{"formula": "MgInGaHfO6", "sg": "R3", "xc": "DFT-HSE06", "remark": "doubtful: it includes the strain energy of another functional's geometry", "energy of mixing from MgGa2HfO6 and MgIn2HfO6 in the R3 structure [meV/atom]": 14.50}